Calculated properties

Within r2SCAN meta-GGA, a Zn atom (bonded to 3 O; 2.33 Å from the defect) at interstitial H (charge -1; as a hydroxyl; nearest metals Zn at 2.3 Å, Zn at 2.6 Å, In at 2.9 Å, In at 3.0 Å and In at 3.3 Å) in low-density amorphous InGaZnO₄ (5.24 g/cm³) (remark: such values missed their lab check; a learned potential made the glass; metals trap two of the electrons, and in HSE06 such forms are almost never as stable as charge +1) is found to have a ⁶⁷Zn NMR quadrupolar coupling parameter C_Q of 54.2 MHz and a quadrupolar asymmetry parameter ηQ of 0.29.